Calculated properties

ωB97M-V//ωB97X-D3(BJ) gives the gas-phase protolysis SiHCl3 + CH3SH → SiCl3SCH3 + H2 an Eckart tunnelling correction κ for the highest-energy TS at 100 °C of 5, an Eckart tunnelling correction κ for the highest-energy TS at 200 °C of 2.4, an Eckart tunnelling correction κ for the highest-energy TS at 300 °C of 1.8 and an Eckart tunnelling correction κ for the highest-energy TS at 400 °C of 1.5.
ωB97M-V//ωB97X-D3(BJ) predicts that the gas-phase silylation Ti(CH3)2Cp2 + SiH4 → Ti(SiH3)(CH3)2Cp + CpH has an Eckart tunnelling correction κ for the highest-energy TS at 100 °C of 1, an Eckart tunnelling correction κ for the highest-energy TS at 200 °C of 1, an Eckart tunnelling correction κ for the highest-energy TS at 300 °C of 1 and an Eckart tunnelling correction κ for the highest-energy TS at 400 °C of 1.